{"formula": "CdAlSbSe", "sg": "#160", "case": "-3% biaxial strain in the (0001) plane, other dimensions held", "xc": "CAM-B3LYP", "softest optical mode frequency at q = 0 (negative if unstable) [1/cm]": 48.64}
{"formula": "Ti4AuC2Sb", "sg": "#187", "xc": "r2SCAN", "volume [Å³ per atom]": 14.4}
{"formula": "CuInSSe", "sg": "#24", "case": "-0.75% uniaxial strain along [001]", "xc": "r2SCAN", "volume [Å³ per atom]": 22.8}
{"formula": "Cs2PdO2", "sg": "#36", "xc": "PBEsol", "volume [Å³ per atom]": 20.0}
{"formula": "Y4VP2Se", "sg": "#10", "xc": "PBEsol", "density of states within about 0.2 eV of the Fermi energy [states/eV per atom]": 0.461, "spin polarization near the Fermi level [%]": 21.72, "Voigt–Reuss–Hill shear modulus [GPa]": 35.46, "E_VRH [GPa]": 91.98, "max. atomic spin moment ms [μB]": 3.111, "polycrystalline Poisson's ratio ν (Hill average)": 0.297}
{"formula": "CsKAuAs", "sg": "#40", "xc": "PBEsol", "bulk modulus [GPa]": 20}
{"formula": "TaIr2Cu", "sg": "#139", "xc": "PET-MAD-S 1.6 (machine-learned potential)", "bulk modulus [GPa]": 233}
{"formula": "Ba2LaBiO6", "sg": "#148", "xc": "r2SCAN", "formation enthalpy [eV per atom]": -2.60}